First-principles data

At the HSE06 level, the (001) TiNiSi-type MnCoGe surface (film 14.0 angstroms in thickness) (remark: doubtful: it includes the strain energy of another functional's geometry) shows a surface energy of 1.47 J/m^2.
At the LDA level, Cd substituting for Ga in Mo2GaC MAX phase (P63/mmc) (1 in 8) shows a DOS near EF (about ±0.4 eV) of 0.581 states/eV per atom.
According to PET-OMat-S+D3(BJ) (machine-learned potential), a neutral lithium interstitial in HfPt4S2Se8 (P-3m1) (vs. pure elements, 45 atoms/cell) has an E_f of -1.75 eV.
At the OFR2 level, S substituting for Te (4-fold site) in Sc3Te4 (Pbam) (1 in 16) shows a DOS near EF (about ±0.4 eV) of 0.412 states/eV per atom.